DFT-PBEsol gives VCr2Co5 (I4/mmm, no. 139) a density of 8.928 g/cm³, a mean distance to the nearest neighbour of 2.453 Å, a lattice constant a of 4.912 Å, a lattice constant c of 6.932 Å and a mean distance from Co to its 12 nearest neighbours of 2.454 Å.